First-principles data

YRu2CP [Cmcm]; r2SCAN; cell volume per atom: 15 A^3/atom
KDyVCl6 [P-31c]; r2SCAN+U+rVV10; cell volume per atom: 28 A^3/atom